Calculated properties

r2SCAN+D3(BJ) predicts that neutral antisite Se on the Te sublattice (site 1 of 2) in Te3Se4 (C2/m) (in the tellurium-rich limit, using a cell of 35 atoms) has a defect formation energy of 0.1 eV.

r2SCAN predicts that a neutral K vacancy defect (site 1 of 2) in RuK4N6O12 (R-3) (supercell of 46 atoms) has a mean outward displacement of first-shell atoms from the defect site of 0.083 Å and a maximum atomic displacement in the host lattice of 0.213 Å.